First-principles data

Compound; System; Method; Remark; Result
the aqueous oxidation of the Si-H bond of SiH-H on an edge of a ten-atom cage cut from silicon and capped with H, as on a (100) face (a cluster model of silicon) by ClO⁻; 3 further explicit waters, etchant at 1 mol/L, multistep oxidation; r2SCAN-D4/SMD//B3LYP-D4; this method missed its lab check; "ΔGRC relative to isolated reactants (T = 25 °C) 38.3 kJ mol⁻¹; Gibbs free energy change for forming the intermediate adduct from the separated reactants at 25 °C 45.0 kJ mol⁻¹; free-energy barrier height of TS2 vs. free reactants (H–O made, Si–H and O–Cl broken), 25 °C 43.0 kJ mol⁻¹; Gibbs free energy of the product complex relative to the separated reactants at 25 °C -363.3 kJ mol⁻¹"
the aqueous cleavage of the Si-Si bond of Si(SiH3)F2-SiH3 (a cluster model of silicon) by F⁻; 1 further explicit water, etchant at 1 mol/L, associative path; ωB97M-V/C-PCM//B3LYP-D4; "this method missed its lab check; with so few waters the separated reactants lie too high, so the etchant seems too reactive"; "ΔGRC relative to isolated reactants (T = 25 °C) 30.2 kJ mol⁻¹; ΔG of the first intermediate (adduct) vs. separated reactants at 25 °C -56.0 kJ mol⁻¹; Gibbs free energy of the second intermediate (bond cleaved, new group on the central atom) relative to the separated reactants at 25 °C 2.1 kJ mol⁻¹; Gibbs free energy of the product complex relative to the separated reactants at 25 °C -172.4 kJ mol⁻¹"
the aqueous cleavage of the Si-H bond of SiH(CH3)2-H (a cluster model of hydrogen-rich SiC or SiCO) by water; 3 further explicit waters, in pure water, direct path with no adduct; ωB97M-V/SMD//B3LYP-D4; this method missed its lab check; "ΔGRC relative to isolated reactants (T = 25 °C) 21.6 kJ mol⁻¹; free energy change at 25 °C from the separate reactants to the transition state for Si-O bond making, Si-H bond breaking and 4 H transfers 149.4 kJ mol⁻¹; Gibbs free energy of the product complex relative to the separated reactants at 25 °C -56.4 kJ mol⁻¹"
Si–Ge bond oxidation in SiH2(GeH3)-GeH3 (SiGe cluster model) by aqueous Cl2; 3 additional explicit water molecules, 1 M etchant, single-step oxidation; ωB97M-V/SMD//B3LYP-D4; this method missed its lab check; "ΔGRC relative to isolated reactants (T = 25 °C) 28.9 kJ mol⁻¹; Gibbs free energy of the transition state (Si–Cl and Ge–Cl formation, Si–Ge and Cl–Cl cleavage) relative to the separated reactants at 25 °C 106.9 kJ mol⁻¹; Gibbs free energy of the product complex relative to the separated reactants at 25 °C -317.7 kJ mol⁻¹"
wet-etch step in which liquid water breaks the Si-H bond of the silicon model cluster Si(SiH3)3-H; etchant at 1 mol/L, no additional explicit waters, direct adduct-free path; r2SCAN-D4/SMD//B3LYP-D4; this method missed its lab check; "ΔGRC relative to isolated reactants (T = 25 °C) 11.3 kJ mol⁻¹; activation free energy ΔG‡ for Si–H scission with Si–O bond formation and H transfer at 25 °C (referenced to infinitely separated reactants) 177.0 kJ mol⁻¹; Gibbs free energy of the product complex relative to the separated reactants at 25 °C -24.6 kJ mol⁻¹"
the aqueous cleavage of the Ti-O bond of Ti(OH)3-OTi(OH)3 (a cluster model of TiO2) by OH⁻; 2 further explicit waters, etchant at 1 mol/L, hydrolysis; r2SCAN-D4/SMD//B3LYP-D4; "this method missed its lab check; includes the metal's uptake of water; the metal may hold too few waters; forms with a further bridge, which can be much lower, were left out"; "ΔGRC relative to isolated reactants (T = 25 °C) -59.1 kJ mol⁻¹; free energy barrier to Ti–O bond breaking measured from the isolated reactants at 25 °C -14.9 kJ mol⁻¹; Gibbs free energy of the product complex relative to the separated reactants at 25 °C -29.7 kJ mol⁻¹"
Ge–H bond scission by HF(aq) in the Ge(GeH3)(SiH3)2–H cluster model of SiGe; reactants plus 3 explicit H2O, etchant conc. 1 M, direct non-adduct route; r2SCAN-D4/SMD//B3LYP-D4; this method missed its lab check; "ΔGRC relative to isolated reactants (T = 25 °C) 30.7 kJ mol⁻¹; activation free energy ΔG‡ for Ge–H scission with Ge–F bond formation and H transfer at 25 °C (referenced to infinitely separated reactants) 135.5 kJ mol⁻¹; Gibbs free energy of the product complex relative to the separated reactants at 25 °C 28.9 kJ mol⁻¹"
aqueous reaction of water with the GeO2 model cluster Ge(OH)3-OGe(OH)3 that breaks the Ge–O bond; 1 further explicit water, in pure water, associative path; PBE0-D3(BJ)/SMD//B3LYP-D4; this method missed its lab check; "ΔGRC relative to isolated reactants (T = 25 °C) 5.1 kJ mol⁻¹; Gibbs free energy change for forming the intermediate adduct from the separated reactants at 25 °C 32.1 kJ mol⁻¹; Gibbs energy change from the separated reactants to transition state 2 (Ge–O bond scission accompanied by 2 hydrogen transfers) at 25 °C 68.4 kJ mol⁻¹; Gibbs free energy of the product complex relative to the separated reactants at 25 °C 11.6 kJ mol⁻¹"